First-principles data

PET-OMAD-S (machine-learned potential) predicts that magnesium aluminum oxide spinel (biaxially strained by -2% in the (110) plane) has an E(ε) − E(0) of 9.220 meV/atom and an average of the two in-plane principal stresses (tension taken as positive) of -7.856 GPa.
vdW-DF-C09 predicts that the magnesium zinc oxide MgZnO2 in P-4m2 (biaxially strained by +2% in the (001) plane) has an E(ε) − E(0) of 1.722 meV/atom and an average of the two in-plane principal stresses (tension taken as positive) of 1.291 GPa.
PET-OMat-S (machine-learned potential) gives the barium calcium telluride Ba4CaTe5 in I4/mmm ((110)-plane biaxial strain: +2.4%, cell clamped out of plane) an E(ε) − E(0) of 10.70 meV/atom and an average of the two in-plane principal stresses (tension taken as positive) of 1.568 GPa.
DFT-r2SCAN gives the tin germanide SnGe in P3m1 ((11-20)-plane biaxial strain: +1.5%, cell clamped out of plane) an E(ε) − E(0) of 5.390 meV/atom and an average of the two in-plane principal stresses (tension taken as positive) of 1.917 GPa.
DFT-r2SCAN predicts that Ba2Br2MgS2 in I4/mmm (biaxially strained by -2% in the (100) plane) has an E(ε) − E(0) of 6.079 meV/atom and an average of the two in-plane principal stresses (tension taken as positive) of -1.725 GPa.
PET-OMAD-S (machine-learned potential) gives AlB4N5 in I-4m2 (biaxially strained by -0.75% in the (001) plane) an E(ε) − E(0) of 1.595 meV/atom and an average of the two in-plane principal stresses (tension taken as positive) of -5.149 GPa.
DFT-r2SCAN gives MgSeTe2Zn2 in P3m1 (+3.6% strain along the [0001] axis, no transverse cell relaxation) an E(ε) − E(0) of 9.913 meV/atom and an applied uniaxial stress (σ > 0 for tension) of 3.181 GPa.
MEAM (force field) predicts that Cr2Co in Fd-3m (-1.5% biaxial strain in the (111) plane) has an E(ε) − E(0) of 13.27 meV/atom and an average of the two in-plane principal stresses (tension taken as positive) of -11.45 GPa.
DFT-PBEsol predicts that Al2As3Ga2P in Fmm2 (biaxially strained by +0.75% in the (001) plane) has an E(ε) − E(0) of 0.888 meV/atom and an average of the two in-plane principal stresses (tension taken as positive) of 0.851 GPa.
rMS-RPBEl predicts that 2H-gallium(III) phosphide (biaxially strained by +3% in the (11-20) plane) (remark: doubtful: the cell may not be fully relaxed) has an E(ε) − E(0) of 25.86 meV/atom and an average of the two in-plane principal stresses (tension taken as positive) of 5.339 GPa.
r2SCAN+D3(BJ)+SOC gives AsBa4BiO8 in Cmmm (uniaxial [100] strain of +0.75%) an E(ε) − E(0) of 0.386 meV/atom and an applied uniaxial stress (σ > 0 for tension) of 0.991 GPa.
PET-OMAD-S (machine-learned potential) predicts that Al2B6N5P3 in P3m1 (biaxially strained by -4.5% in the (0001) plane) has an E(ε) − E(0) of 55.76 meV/atom and an average of the two in-plane principal stresses (tension taken as positive) of -22.68 GPa.
vdW-DF-cx gives the calcium palladium fluoride CaPdF6 in Fm-3m (biaxially strained by +3% in the (111) plane) an E(ε) − E(0) of 3.316 meV/atom and an average of the two in-plane principal stresses (tension taken as positive) of 0.987 GPa.
r2SCAN+D3(BJ) gives Bi3O2S3 in I4/mmm (biaxially strained by +1.6% in the (001) plane) an E(ε) − E(0) of 6.467 meV/atom and an average of the two in-plane principal stresses (tension taken as positive) of 3.089 GPa.
DFT (LDA) gives the beryllium zinc mercury sulfide Be2ZnHgS4 in P-42m (biaxially strained by +0.5% in the (001) plane) an E(ε) − E(0) of 0.236 meV/atom and an average of the two in-plane principal stresses (tension taken as positive) of 0.532 GPa.
DFT-PBEsol gives Zn2Hg2SeTe3 in P3m1 (-2.4% biaxial strain in the (10-10) plane, other dimensions held) an E(ε) − E(0) of 12.31 meV/atom and an average of the two in-plane principal stresses (tension taken as positive) of -2.913 GPa.